Crystal  Space group  Theory  Remark  Result
Rb3NiO3  C2/m  r2SCAN+U  -  4p-projected electron count per Rb site in the occupied bands 5.9; occupied Rb 4p band center relative to the valence band maximum -10.76 eV; 3d-projected electron count per Ni site in the occupied bands 8.0; occupied Ni 3d band center relative to the valence band maximum -3.93 eV; 2p-projected electron count per O site in the occupied bands 5.2; occupied O 2p band center relative to the valence band maximum -1.72 eV
Ti2NbC  C2/m  r²SCAN  -  electronic density of states at the Fermi level N(E_F) 0.82 per eV per atom
C7H14AgF3O3S4Si  P21  r2SCAN+rVV10  -  2p-projected electron count per F site in the occupied bands 5.1; occupied F 2p band center relative to the valence band maximum -7.20 eV
CsBe2PH2  Cmcm  r²SCAN  -  computed direct gap E_g^dir 2.87 eV
CaPt3In6  P21/m  r²SCAN  -  5d-projected electron count per Pt site in the occupied bands 9.1; DOS-weighted average of E − E_F over occupied Pt 5d states -3.45 eV; 5s-projected electron count per In site in the occupied bands 1.2; DOS-weighted average of E − E_F over occupied In 5s states -5.75 eV; 5p-projected electron count per In site in the occupied bands 2.0; DOS-weighted average of E − E_F over occupied In 5p states -3.49 eV
CrFe5  Cmmm  r²SCAN  -  volume-specific absorption cross-section σ_abs/V of a small sphere in H₂O (400–700 nm) 11 μm²/μm³; volume-specific absorption cross-section σ_abs/V of a small sphere in H₂O (700–1350 nm) 3.9 μm²/μm³
AgGaP2O7  P21/c  r²SCAN  -  splitting of the top two valence bands 0.00 eV
Mg3TiAu4  Pmmm  r²SCAN  -  atomic volume 17.4 Å³ per atom
Tl2MnGaO6  P1  r²SCAN  -  mean Bader atomic volume of thallium 15.5 Å³; mean Bader atomic volume of manganese 7.9 Å³; mean Bader atomic volume of gallium 7.0 Å³; mean Bader atomic volume of oxygen 11.6 Å³
Cd(BF4)Br  C2/m  r2SCAN+rVV10  -  splitting of the top two valence bands 0.00 eV
ZrPd2Zn  Pmmn  r²SCAN  metallic, and in good metals electrons carry most of the heat  Pugh's ratio B/G 3.67; longitudinal wave speed c_L 4.75 km/s; shear wave velocity 2.13 km/s; average sound speed v_avg 2.40 km/s; Debye temperature T_D 283 K; amorphous limit of the lattice thermal conductivity 0.79 W/m·K
Rb3K2TlBr6  C2/m  r2SCAN+rVV10  -  Pugh's ratio B/G 2.22; longitudinal wave speed c_L 2.72 km/s; shear wave velocity 1.45 km/s; average sound speed v_avg 1.62 km/s; Debye temperature T_D 144 K; amorphous limit of the lattice thermal conductivity 0.28 W/m·K